Calculations on monoclinic Sc₂Mn₃Sn (space group C2/m) with DFT (PBEsol) yield a net magnetic moment of 0.84 μB/atom. With DFT (PBEsol), we obtain for orthorhombic TaCo₂Al₂ (space group Fmmm) a net magnetic moment of 0.54 μB/atom. With SCAN, we obtain for tetragonal FePt₂Ni (space group P4/mmm) a net magnetic moment of 1.30 μB/atom. With PBEsol+SOC, we obtain for NaIrF6 (space group R-3) (+3% uniaxial strain along [1-100]) a net magnetic moment of 0.15 μB/atom. Calculations on trigonal VMo₂S₃Se₃ (space group P3m1) with TASK (remark: doubtful) yield a net magnetic moment of 0.13 μB/atom. Calculations on L12 MnPt3 (space group Pm-3m) (+0.8% biaxial strain in the (110) plane) with WC yield a net magnetic moment of 1.07 μB/atom. Measurements on unstrained MnPt3 (Cu3Au type, Pm-3m) find a saturation moment per atom of 1.03 μB (77 K). Calculations on SrMn2Sb2 (space group P-3m1) (-1% biaxial strain in the (0001) plane) with AM05 (remark: not the ground state) yield a net magnetic moment of 1.33 μB/atom. Calculations on tetragonal Ba₂CuAuO₄ (space group P4/mmm) (-2% biaxial strain in the (100) plane) with PBEsol+D3(BJ) yield a net magnetic moment of 0.00 μB/atom. Calculations on orthorhombic ordered EuCo₂As₀.₅P₁.₅ (space group Amm2) with HSEsol yield a net magnetic moment of 1.77 μB/atom. With HSEsol, we obtain for tetragonal NdPdGa₆ (space group P4/mmm) a net magnetic moment of 0.45 μB/atom. Calculations on orthorhombic CoPdAgIn (space group Pmmm) (+4.5% shear strain between [001] and [010]) with HISS yield a net magnetic moment of 0.48 μB/atom. With PBEsol+SOC, we obtain for rhombohedral LiFeZr₂O₆ (space group R3) a net magnetic moment of 0.50 μB/atom. With DFT (LDA), we obtain for cubic Ni₂Bi (space group Fd3̄m) a net magnetic moment of 0.20 μB/atom. With SCAN, we obtain for orthorhombic VWO₅ (space group Amm2) (on the lattice of RuWO5) a net magnetic moment of 0.13 μB/atom. Calculations on Ce2O2Se (space group P-3m1) (on the lattice of Ce2O2S) with hybrid DFT (HSE06) yield a net magnetic moment of 0.40 μB/atom. With DFT (PBEsol), we obtain for Zr2Cu3Si (space group R-3m) a net magnetic moment of 0.25 μB/atom. With DFT (r2SCAN), we obtain for trigonal LiMn₃S₄F₂ (space group P3̄m1) (+2% uniaxial strain along [11-20], other dimensions held) a net magnetic moment of 1.20 μB/atom. Calculations on orthorhombic Ba₂FeO₃ (space group Immm) with optB86b-vdW yield a net magnetic moment of 0.43 μB/atom. With BLYP, we obtain for NbFeCoSi (space group F-43m) a net magnetic moment of 0.49 μB/atom. With DFT (PBEsol), we obtain for cubic YCrF₆ (space group Fm3̄m) a net magnetic moment of 0.38 μB/atom. With DFT (PBEsol), we obtain for cubic Fe₇Ga (space group Fm3̄m) (remark: doubtful: the cell isn't fully relaxed) a net magnetic moment of 1.59 μB/atom. Calculations on trigonal Cd₃Mn₃Se₄Te₂ (space group P3m1) (on the lattice of Mg3Mn3Se4Te2) with HLE17 yield a net magnetic moment of 1.25 μB/atom. With r2SCAN+SOC, we obtain for B2 MnPd (space group Pm-3m) (-2.4% biaxial strain in the (001) plane) (remark: not the ground state) a net magnetic moment of 2.31 μB/atom. With DFT (LDA), we obtain for orthorhombic Ta₂Fe₂Ir₃Rh (space group Fmmm) a net magnetic moment of 0.32 μB/atom.